With transition-state theory on r2SCAN+rVV10, we obtain for one HF molecule in organosilicate glass (SiCOH) with one methyl group to three Si (modelled as Si30C10O55H30) (at one cell's bottleneck, in a ring of 10 Si and 10 O atoms, centred 2.62 Å from the nearest atom of the undisturbed glass, closest contact H to H 2.14 Å) (remark: not checked against measurements; the glass is a bond-switching model; may hold only below about 10^3 Pa; uncertain by an order of magnitude or more; a real film may be far more permeable) a decadic logarithm of the gas permeability coefficient in mol·m⁻¹·s⁻¹·Pa⁻¹ for that cell at infinite dilution and 25 °C of -9.8.
With transition-state theory on PBE0-D3(BJ) on r2SCAN+rVV10 geometries, we obtain for one He atom in SiO₂ (amorphous, ordinary density, from bond switching) (remark: the same calculation in r2SCAN+rVV10 missed its lab check on average over such films; the glass is a bond-switching model; uncertain by an order of magnitude or more; this model of silica is too open, and so too permeable) a log10 permeability in mol/(m s Pa) at 25 °C (dilute-gas limit, median of 5 cells) of -15.1, a log10 permeability in mol/(m s Pa) at 200 °C (dilute-gas limit, median of 5 cells) of -14.3, a log10 permeability in mol/(m s Pa) at 400 °C (dilute-gas limit, median of 5 cells) of -13.9 and a log10 permeability in mol/(m s Pa) at 900 °C (dilute-gas limit, median of 5 cells) of -13.5.
With transition-state theory on r2SCAN+rVV10, we obtain for one Ar atom in BSG dielectric containing four boron atoms per 15 silicon atoms (represented by Si₃₀B₈O₇₂) (at one cell's limiting aperture, a ring window of 8 Si, 3 B and 11 O atoms, centered 1.92 Å from the closest atom of the undeformed glass, nearest contact Ar–O 2.67 Å) (remark: not checked against measurements; the glass is a bond-switching model; uncertain by an order of magnitude or more; a real film may be far more permeable) a decadic logarithm of the gas permeability coefficient in mol·m⁻¹·s⁻¹·Pa⁻¹ for that cell at infinite dilution and 200 °C of -23.7, a decadic logarithm of the gas permeability coefficient in mol·m⁻¹·s⁻¹·Pa⁻¹ for that cell at infinite dilution and 400 °C of -20.8 and a decadic logarithm of the gas permeability coefficient in mol·m⁻¹·s⁻¹·Pa⁻¹ for that cell at infinite dilution and 900 °C of -17.9.
Calculations on one NO molecule in phosphosilicate glass (PSG) with P:Si = 1:8 (Si₃₂P₄O₇₄ model) (at one cell's limiting aperture, a ring window of 9 Si, 1 P and 10 O atoms, centered 2.04 Å from the closest atom of the undeformed glass, nearest contact N–O 2.55 Å) with transition-state theory on r2SCAN+rVV10 (remark: not checked against measurements; the glass is a bond-switching model; the search can miss sites where the gas takes an electron or reacts; uncertain by an order of magnitude or more; a real film may be far more permeable) yield a decadic logarithm of the gas permeability coefficient in mol·m⁻¹·s⁻¹·Pa⁻¹ for that cell at infinite dilution and 25 °C of -25.1, a decadic logarithm of the gas permeability coefficient in mol·m⁻¹·s⁻¹·Pa⁻¹ for that cell at infinite dilution and 200 °C of -21.6, a decadic logarithm of the gas permeability coefficient in mol·m⁻¹·s⁻¹·Pa⁻¹ for that cell at infinite dilution and 400 °C of -19.8 and a decadic logarithm of the gas permeability coefficient in mol·m⁻¹·s⁻¹·Pa⁻¹ for that cell at infinite dilution and 900 °C of -17.8.
Calculations on one He atom in amorphous SiBCN with 8% H (modelled as Si28B24N54C8H10) (at one cell's bottleneck, in a ring of 8 Si, 3 B and 11 N atoms, centred 1.95 Å from the nearest atom of the undisturbed glass, closest contact He to H 1.99 Å) with transition-state theory on r2SCAN+rVV10 (remark: not checked against measurements; the glass is a bond-switching model; uncertain by an order of magnitude or more; a real film may be far more permeable) yield a decadic logarithm of the gas permeability coefficient in mol·m⁻¹·s⁻¹·Pa⁻¹ for that cell at infinite dilution and 25 °C of -17.7, a decadic logarithm of the gas permeability coefficient in mol·m⁻¹·s⁻¹·Pa⁻¹ for that cell at infinite dilution and 200 °C of -16.0 and a decadic logarithm of the gas permeability coefficient in mol·m⁻¹·s⁻¹·Pa⁻¹ for that cell at infinite dilution and 400 °C of -15.1.
With transition-state theory on rev-vdW-DF2 on r2SCAN+rVV10 geometries, we obtain for one H2 molecule in methyl-terminated OSG (SiCOH) with Me/Si ≈ 0.67 (Si₂₇C₁₈O₄₅H₅₄ cell) (remark: not checked against measurements; the glass is a bond-switching model; uncertain by an order of magnitude or more; a real film may be far more permeable; in some cells the top is approximate, as no saddle converged) a log10 permeability in mol/(m s Pa) at 25 °C (dilute-gas limit, median of 5 cells) of -14.8, a log10 permeability in mol/(m s Pa) at 200 °C (dilute-gas limit, median of 5 cells) of -13.9 and a log10 permeability in mol/(m s Pa) at 400 °C (dilute-gas limit, median of 5 cells) of -13.4.
Calculations on one Ar atom in organosilicate glass (SiCOH) with CH2 as a quarter of its bridges (modelled as Si32C16O48H32) (at one cell's bottleneck, in a ring of 8 Si, 3 C and 5 O atoms, centred 1.76 Å from the nearest atom of the undisturbed glass, closest contact Ar to H 2.32 Å) with transition-state theory on r2SCAN+rVV10 (remark: not checked against measurements; the glass is a bond-switching model; uncertain by an order of magnitude or more; a real film may be far more permeable) yield a decadic logarithm of the gas permeability coefficient in mol·m⁻¹·s⁻¹·Pa⁻¹ for that cell at infinite dilution and 200 °C of -20.2 and a decadic logarithm of the gas permeability coefficient in mol·m⁻¹·s⁻¹·Pa⁻¹ for that cell at infinite dilution and 400 °C of -18.4.
With transition-state theory on r2SCAN+rVV10, we obtain for one Kr atom in Si₂N₂O glass (bottleneck of one simulation cell, ring of 6 Si + 5 N + 1 O, centred 1.72 Å from the closest atom of the pristine glass, closest contact Kr···Si 2.35 Å) (remark: not checked against measurements; a learned potential made the glass; bonds of the glass change; uncertain by an order of magnitude or more; a real film may be far more permeable) a decadic logarithm of the gas permeability coefficient in mol·m⁻¹·s⁻¹·Pa⁻¹ for that cell at infinite dilution and 25 °C of -124.3, a decadic logarithm of the gas permeability coefficient in mol·m⁻¹·s⁻¹·Pa⁻¹ for that cell at infinite dilution and 200 °C of -83.8, a decadic logarithm of the gas permeability coefficient in mol·m⁻¹·s⁻¹·Pa⁻¹ for that cell at infinite dilution and 400 °C of -63.3 and a decadic logarithm of the gas permeability coefficient in mol·m⁻¹·s⁻¹·Pa⁻¹ for that cell at infinite dilution and 900 °C of -42.5.
Calculations on one HF molecule in hydrogenated a-SiCN containing 39 atom % H (Si₃₆N₂₂C₂₈H₅₄ supercell) with transition-state theory on PBE0-D3(BJ) on r2SCAN+rVV10 geometries (remark: not checked against measurements; the glass is a bond-switching model; for the intact gas, which may also react with the glass; uncertain by an order of magnitude or more; a real film may be far more permeable; in some cells a lower path may be missing, or the barrier is only a lower bound for its path, or the top is approximate, as no saddle converged, or what the saddle joins is unconfirmed) yield a log10 permeability in mol/(m s Pa) at 200 °C (dilute-gas limit, median of 5 cells) of -13.1 and a log10 permeability in mol/(m s Pa) at 400 °C (dilute-gas limit, median of 5 cells) of -13.3.
Calculations on one Ne atom in methylated silica glass (SiCOH) with equal numbers of methyl groups and Si atoms (simulation cell Si₂₂C₂₂O₃₃H₆₆) (closest guest–host pair Ne···H at 2.48 Å, in one cell's bottleneck centred 1.56 Å from the nearest atom of the glass without the guest) with transition-state theory on r2SCAN+rVV10 (remark: not checked against measurements; the glass is a bond-switching model; uncertain by an order of magnitude or more; a real film may be far more permeable) yield a decadic logarithm of the gas permeability coefficient in mol·m⁻¹·s⁻¹·Pa⁻¹ for that cell at infinite dilution and 25 °C of -13.7, a decadic logarithm of the gas permeability coefficient in mol·m⁻¹·s⁻¹·Pa⁻¹ for that cell at infinite dilution and 200 °C of -13.5 and a decadic logarithm of the gas permeability coefficient in mol·m⁻¹·s⁻¹·Pa⁻¹ for that cell at infinite dilution and 400 °C of -13.4.
With transition-state theory on r2SCAN+rVV10, we obtain for one CO2 molecule in hydrogenated a-SiCN containing 21 atom % H (Si₄₆N₃₂C₂₆H₂₈ supercell) (closest guest–host pair C···H at 1.91 Å, in one cell's bottleneck centred 1.41 Å from the nearest atom of the glass without the guest) (remark: not checked against measurements; the glass is a bond-switching model; for the intact gas, which may also react with the glass; the gas reacts beyond the saddle; uncertain by an order of magnitude or more; a real film may be far more permeable) a decadic logarithm of the gas permeability coefficient in mol·m⁻¹·s⁻¹·Pa⁻¹ for that cell at infinite dilution and 25 °C of -52.5, a decadic logarithm of the gas permeability coefficient in mol·m⁻¹·s⁻¹·Pa⁻¹ for that cell at infinite dilution and 200 °C of -39.1 and a decadic logarithm of the gas permeability coefficient in mol·m⁻¹·s⁻¹·Pa⁻¹ for that cell at infinite dilution and 400 °C of -32.2.
Calculations on one CH4 molecule in H-free amorphous silicon oxycarbide with 9 at.% C (Si₄₂C₁₀O₆₄ model) with transition-state theory on r2SCAN+rVV10 (remark: not checked against measurements; the glass is a bond-switching model; may hold only below about 10^5 Pa; uncertain by an order of magnitude or more; a real film may be far more permeable) yield a log10 permeability in mol/(m s Pa) at 25 °C (dilute-gas limit, median of 5 cells) of -37.3.
With transition-state theory on r2SCAN+rVV10, we obtain for one Cl2 molecule in fluorosilicate glass (SiOF) with 7% F (modelled as Si36F8O68) (at one cell's bottleneck, in a ring of 9 Si and 9 O atoms, centred 2.36 Å from the nearest atom of the undisturbed glass, closest contact Cl to O 2.72 Å) (remark: not checked against measurements; the glass is a bond-switching model; uncertain by an order of magnitude or more; a real film may be far more permeable) a decadic logarithm of the gas permeability coefficient in mol·m⁻¹·s⁻¹·Pa⁻¹ for that cell at infinite dilution and 200 °C of -26.4, a decadic logarithm of the gas permeability coefficient in mol·m⁻¹·s⁻¹·Pa⁻¹ for that cell at infinite dilution and 400 °C of -23.3 and a decadic logarithm of the gas permeability coefficient in mol·m⁻¹·s⁻¹·Pa⁻¹ for that cell at infinite dilution and 900 °C of -20.0.
Calculations on one NO molecule in amorphous SiOCN with 11% H (modelled as Si40O40N18C10H14) with transition-state theory on rev-vdW-DF2 on r2SCAN+rVV10 geometries (remark: not checked against measurements; the glass is a bond-switching model; the search can miss sites where the gas takes an electron or reacts; uncertain by an order of magnitude or more; a real film may be far more permeable; in some cells the top is approximate, as no saddle converged, or the gas only turns or shifts at the saddle) yield a log10 permeability in mol/(m s Pa) at 200 °C (dilute-gas limit, median of 5 cells) of -21.5 and a log10 permeability in mol/(m s Pa) at 400 °C (dilute-gas limit, median of 5 cells) of -19.6.
Calculations on one HF molecule in threefold-coordinated (sp²) amorphous BN with transition-state theory on PBE0-D3(BJ) on r2SCAN+rVV10 geometries (remark: not checked against measurements; the glass is a bond-switching model; for the intact gas, which may also react with the glass; may be too low, as a cell with no path isn't counted; uncertain by an order of magnitude or more; a real film may be far more permeable; in some cells the gas reacts beyond the saddle) yield a log10 permeability in mol/(m s Pa) at 200 °C (dilute-gas limit, median of 2 cells) of -29.0 and a log10 permeability in mol/(m s Pa) at 400 °C (dilute-gas limit, median of 2 cells) of -24.8.
With transition-state theory on r2SCAN+rVV10, we obtain for one NH3 molecule in H₁₂Si₁₀₈ model of a-Si:H with 10% H (bottleneck of a single cell, Si10 ring, center 1.32 Å from nearest unperturbed host atom, min. contact H–H 1.62 Å) (remark: not checked against measurements; a learned potential made the glass; may hold only below about 10^-5 Pa; for the intact gas, which may also react with the glass; a lower path may be missing; uncertain by an order of magnitude or more; a real film may be far more permeable) a decadic logarithm of the gas permeability coefficient in mol·m⁻¹·s⁻¹·Pa⁻¹ for that cell at infinite dilution and 25 °C of -73.5.
With transition-state theory on r2SCAN+rVV10, we obtain for one He atom in amorphous ZrO2 (at one cell's bottleneck, in a ring of 4 Zr and 4 O atoms, centred 1.54 Å from the nearest atom of the undisturbed glass, closest contact He to O 1.93 Å) (remark: not checked against measurements; a learned potential made the glass; bonds of the glass change; uncertain by an order of magnitude or more; a real film may be far more permeable) a decadic logarithm of the gas permeability coefficient in mol·m⁻¹·s⁻¹·Pa⁻¹ for that cell at infinite dilution and 25 °C of -53.5, a decadic logarithm of the gas permeability coefficient in mol·m⁻¹·s⁻¹·Pa⁻¹ for that cell at infinite dilution and 200 °C of -38.8 and a decadic logarithm of the gas permeability coefficient in mol·m⁻¹·s⁻¹·Pa⁻¹ for that cell at infinite dilution and 400 °C of -31.3.